GGA-PBEsol predicts that the band of the torsion of OH bonded to Hf (the higher in wavenumber of 2 such; one mode per cell) at the reacting site after the step O-Hf(C5H5)(NMe2)(OH)* + H2O → O-Hf(C5H5)(OH)2* + HNMe2 (earlier: HfCp(NMe2)3 binds at O-H and loses NMe2 as HNMe2, then H2O replaces the grafted group's NMe2 with OH, releasing HNMe2) on α-cristobalite SiO2(101) with 4.9 single silanols per nm² (1.6 nm² cell) (remark: not checked against measurements; the product may have lower forms; less sure, as it couples to atoms that were held) has an absolute IR intensity A per cell (E-field perpendicular to the surface) of 33 km/mol.